When gallium molybdenum nitride (GaMo<sub>3</sub>N<sub>5</sub>) (Pna2<sub>1</sub>) is calculated with r2SCAN+rVV10, the formation energy from the elements is -0.6 eV/atom.
We ran DFT-r2SCAN on vanadium ruthenium silicide (VRu<sub>3</sub>Si<sub>2</sub>) (P4/nmm) and found that its largest atom-resolved magnetic moment is 1.02 μ_B, its μ_0M_s is 0.00 T, its abs((N_↑ − N_↓)/(N_↑ + N_↓)) at E<sub>F</sub> is 0.00 % and its energetic preference for ferromagnetism over the lowest-lying alternative ordering is -6 meV per magnetic atom.